Simulation summary

## alpha-Al2O3, N interstitial
DD-RSH-CAM results
remark: a lower state may be missing; the guest may have taken a host atom's site; a further charge may be stable; this method missed its lab check
lower limit of the stable charge states: -3 e

## amorphous Ga-Zn oxide (Ga:Zn = 1:2), O atom (bonded to 4 Zn at 1.93 to 2.22 Å), defect-free, quenched sample 1
r2SCAN with semicore states results
remark: such values missed their lab check; a learned potential made the glass
nuclear quadrupole coupling constant C_Q of ¹⁷O: 3.27 MHz

## O at an interstitial site in a-InGaZnO4, at a site where it rests at charge 0 as a peroxide ion, with O bonded to In at 2.15 Å, Ga at 2.20 Å, In at 2.30 Å, and O bonded to Ga at 1.95 Å, Zn at 2.13 Å
hybrid DFT (HSE06) results
remark: a learned potential made the glass; not checked against measurements, and a related check on crystals missed; a single hole may be bound too weakly; one site in one model; includes a lasting rearrangement of the glass
(0/1-) defect level below the bottom of the conduction band: -0.03 eV
(1-/2-) defect level below the bottom of the conduction band: 1.46 eV
(0/1-) defect level above the top of the valence band: 2.44 eV
(1-/2-) defect level above the top of the valence band: 0.95 eV

## H⁺ fragment ion production via e⁻ + RhH2Cl → RhHCl + H⁺ + 2e⁻ in the gas phase
r2SCAN-D4//ωB97X-D3(BJ) results
remark: not checked against measurements; a species has a lower, rearranged form
thermochemical threshold at 0 K: 16.43 eV

## slab model of the tetragonal ZrO2 (112) surface (P42/nmc, free-standing, 5 cation layers), indices in the a, b, c = 3.6, 3.6, 5.2 Å setting, adsorbate-free, no symmetry breaking allowed
one-shot HSE06 on r2SCAN+rVV10 orbitals and geometries results
remark: not checked against measurements; keeps its phase only while its symmetry is held; the k-mesh can miss a band edge
mean electron affinity χ of the two faces, referenced to the bulk conduction band minimum: 1.47 eV

## single Cu adatom on the Ru(0001) surface whose outermost layer is one-quarter In
DFT (PBEsol) results
remark: the added element's arrangement is assumed
shortest distance to an Ru atom at the most stable adsorption site: 2.51 Å
adatom height at the lowest-energy site, relative to the outermost atom of the clean surface: 1.30 Å
QTAIM (Bader) charge at the minimum-energy site: 0.01 e
adatom local spin magnetic moment, magnitude, by Hirshfeld analysis at the energetically most favorable site: 0.00 μB

## zinc-blende CSi, Cl diffusing interstitially, path: the lowest for long-range travel, charge +1
DFT (r2SCAN) results
remark: a rival form or path lies close; not checked against measurements
ΔV_m (> 0 if the migration barrier rises under compression): 1.1 Å^3
biaxial strain sensitivity of the activation energy for migration, (001) plane, tension positive, signed minimum over orientations: -59 meV/%
rate of change of the diffusion barrier with equibiaxial tensile strain in the (001) plane, highest value over orientations: 54 meV/%
lowest (signed) strain coefficient of the migration energy among orientations, under uniaxial tension along [110]: -79 meV/%
largest (most positive) strain coefficient of the migration energy among orientations, under uniaxial tension along [110]: 136 meV/%

## m-HfO2 (-111) slab in vacuum (P21/c, 6 cation layers), bare, doped with 2 N for O and 1 O vacancy per 44 Å² cell, dopants in the second cation layer
r2SCAN+rVV10 results
remark: not checked against measurements
ΔE_sol (reactant NH3, product H2O): 3.242 eV per N
change in vacuum-level discontinuity on dopant incorporation (surface near the dopants minus remote surface): 0.33 eV

## GaAs(110), with one OH on each top Ga and one H on each top As, etch step *Ga + *AsH2 + HF(g) → *Ga-F + AsH3(g) (HF turning AsH2 into AsH3; once the site has reacted with 1 HF), 1.35 nm² cell
HSE06-D3(BJ)//r2SCAN+rVV10 results
remark: not checked against measurements; the surface is metastable, as it has a lower form
adsorption energy before reaction (negative if bound): -0.90 eV

## β-N4Si3 (P6_3/m), vanadium-on-Si substitution, spin-polarized, total moment 0 μB at charge state +1 and 1 μB at charge state 0
DFT (r2SCAN) results
remark: such energies were too low in their lab check
vertical emission energy for radiative capture of an electron by the defect in charge state +1: 3.40 eV
vertical photoionisation energy for electron release from charge state 0: 4.67 eV
vertical emission energy for radiative capture of a hole by the defect in charge state 0: 0.32 eV
vertical excitation energy from the VBM to the defect level, initial charge state +1: 1.59 eV

## C-doped m-ZrO2 (P21/c), 3.12 cat% C, unstressed, disorder represented by a single Zr31CO64 quasirandom cell
HSE06 on r2SCAN+rVV10 geometries results
remark: not checked against measurements
calculated E_g (counting any defect levels): 5.20 eV

## In-Zn-O in the amorphous phase (In:Zn at. ratio 1:1), O atom (bonded to 3 In and 1 Zn; 3.30 Å from the defect) at an O vacancy (charge 0; the missing O was bonded to 2 In and 2 Zn; nearest metals Zn at 1.6 Å, In at 2.0 Å, Zn at 2.1 Å, In at 2.3 Å and Zn at 3.4 Å)
DFT (r2SCAN) results
remark: not checked against measurements; a learned potential made the glass; it may ionize in a larger cell; with the core hole its sign may differ
initial-state oxygen 1s core-electron binding energy minus its mean value in the film without defects: 0.06 eV
initial-state contribution to the O 1s binding energy shift, referenced to the same atom with no defect present: -0.07 eV

## the aqueous cleavage of the Ge-H bond of Ge(SiH3)2F-H (a cluster model of SiGe) by F⁻, 3 further explicit waters, etchant at 1 mol/L, an alternative to the lowest path found, associative path
ωB97M-V/C-PCM//B3LYP-D4 results
remark: this method missed its lab check; rough, as a constrained structure stands in for a saddle; ωB97M-V's barriers for Ge and SiGe are far above those from measured etch rates
Gibbs energy of activation at 25 °C taken as the largest increase from the reactants or any preceding minimum: 149.8 kJ/mol

## breakdown of COOH already adsorbed on molybdenum (111) into CO* and OH*
harmonic transition-state theory on rev-vdW-DF2 results
remark: this method missed its lab check on barriers
log10 k_f(200 °C) in s⁻¹: 11.6
log10 k_f(300 °C) in s⁻¹: 11.9
log10 k_f(400 °C) in s⁻¹: 12.1
log10 of the reverse rate coefficient in s⁻¹ per surface site at 300 °C, for unit coverages of the reacting species: 1.9

## amorphous In-Zn oxide (In:Zn = 1:3), O atom (neighbours Zn at 1.95 Å (which has 4 O), Zn at 2.01 Å (4 O), Zn at 2.01 Å (3 O), In at 2.08 Å (5 O); 2.77 Å from the defect) at an O vacancy (charge 0; the missing O was bonded to 1 In and 3 Zn; nearest metals Zn at 1.6 Å, Zn at 1.8 Å, In at 1.9 Å, Zn at 3.1 Å and Zn at 3.2 Å)
LAK on r2SCAN geometries results
remark: such values missed their lab check; a learned potential made the glass; it may ionize in a larger cell
nuclear quadrupole coupling constant C_Q of ¹⁷O: 2.52 MHz
electric-field-gradient (EFG) asymmetry η: 0.17

## Si–O bond cleavage in Si(OH)2F-OSi(OH)3 (a cluster model of SiO2) by aqueous F⁻ in the presence of NH4⁺, associative reaction path, 1 M etchant as a preformed complex, 3 added explicit waters
PBE0-D3(BJ)/SMD//B3LYP-D4 results
remark: this method missed its lab check
Gibbs free energy of association of the separated reactants into the reactant complex at 25 °C: -13.3 kJ/mol
ΔG_TS1 relative to the sum of the isolated reactants (Si–F bond making, T = 25 °C): 18.5 kJ/mol
Gibbs free energy of the intermediate (adduct) relative to the separated reactants at 25 °C: -3.3 kJ/mol
Gibbs free energy of TS2 (Si–O bond cleavage) relative to the separated reactants at 25 °C: 47.0 kJ/mol
Gibbs free energy of the product complex relative to the separated reactants at 25 °C: 6.2 kJ/mol

## reactant complex of the gas-phase abstraction Si(CH3)3(N(CH3)2) + OH → Si(CH2)(CH3)2(N(CH3)2) + H2O, doublet state
ωB97X-D3(BJ) results
ΔS(298 K, 1 bar) relative to separated reactants: -127.6 J/(mol K)
bond length d_N–O of the additional bond between the two reacting species: 2.21 Å
Mayer bond order of the additional N–O bond between the two reactants: 0.33
net charge of the first reactant fragment from Hirshfeld population analysis: 0.16 e
net unpaired spin population on the atoms from the first reactant: 0.31

## missing O atom with 2 F atoms added, near the boundary of amorphous HfO2 on amorphous InGaZn4O7, within non-crystalline InGaZn4O7, 1.8 Å from interface no. 1
hybrid DFT (HSE06) results
remark: one site in one model; a lower structure may be missing; not checked against measurements
interstitial-F binding energy (positive if bound) relative to 2 separate F_i 6.1 Å into amorphous InGaZn4O7, Fermi energy at the a-InGaZn4O7 VBM: 1.02 eV
E_B (bound if positive) relative to 2 separate interstitial F atoms at 6.1 Å in a-InGaZn4O7, for E_F = E_midgap(a-InGaZn4O7): 1.02 eV
interstitial-F binding energy (positive if bound) relative to 2 separate F_i 6.1 Å into amorphous InGaZn4O7, Fermi energy at the a-InGaZn4O7 CBM: 1.02 eV

## aqueous equilibrium [Co(H2O)6]²⁺ + P2O7⁴⁻ ⇌ [Co(P2O7)(H2O)4]²⁻ + 2 H2O, ligand, in any protonation state: pyrophosphate
PBE0-D3(BJ)/SMD//B3LYP-D4 with no outer waters results
remark: the same calculation in ωB97M-V/SMD missed its lab check; the method's mean absolute error on like measurements is 8.8 log units
log10 of the stability constant at 25 °C: 28.4

## O-vacancy defect in a-In-Ga-Zn-O of metal composition In:Ga:Zn = 4:2:3 (atomic)
r2SCAN + transition-state theory results
remark: a learned potential made the glass; not checked against measurements
σ_Ea of the defect diffusion coefficient over samples, charge +2, 100 to 400 °C: 0.15 eV

## fcc Rh(111) dosed at random with N to 8.0 atoms/nm² and then annealed, sample-averaged (N = 2), 100 Å² surface area per cell
DFT (r2SCAN) results
mean Rh–N bond distance across the interface between added atoms and substrate: 1.89 Å

## Pca2₁ ZrO2 with 12.5% Gd on cation sites and 6.25% F on anion sites, unstressed, disorder represented by a single Zr28Gd4O60F4 quasirandom cell
r2SCAN+rVV10 results
remark: not checked against measurements
a lattice parameter: 5.308 Å
unit-cell edge b: 5.111 Å
c lattice parameter: 5.150 Å

## amorphous In-Zn oxide (In:Zn = 1:5), O atom (bonded to 1 In and 3 Zn; 2.47 Å from the defect) at interstitial H (charge +1; as a hydroxyl; nearest metals Zn at 2.4 Å, Zn at 2.5 Å, Zn at 2.5 Å, Zn at 2.6 Å and Zn at 2.7 Å)
HSE06 on r2SCAN geometries results
remark: such values missed their lab check; a learned potential made the glass; includes a lasting rearrangement of the glass
nuclear quadrupole coupling constant C_Q of ¹⁷O: 1.42 MHz

## AlN (wurtzite), Sc content 33.3% of cation sites, (0001) layer under equibiaxial strain of -1%, one Al32Sc16N48 special quasi-random cell, domain-wall-free polarity inversion through the h-BN-like layered structure
DFT (PBEsol) results
remark: not checked against measurements
ΔE_sw (switching barrier): 253.0 meV per formula unit
energy of the switched state relative to the initial state, with the dopant sites unchanged: 1.2 meV per formula unit